| crystal | symmetry | theory | remark | energy relative to the composition-weighted average of Cs2SrSn2Se4 and Cs2SrSn2S4 in their C2/m forms [meV per atom] |
|---|---|---|---|---|
| monoclinic Cs2SrSn2SeS3 | Cm | LDA | doubtful: it includes the strain energy of another functional's geometry | 1.538 |
| monoclinic Cs2SrSn2Se2S2 | C2/m | LDA | doubtful: it includes the strain energy of another functional's geometry | 3.091 |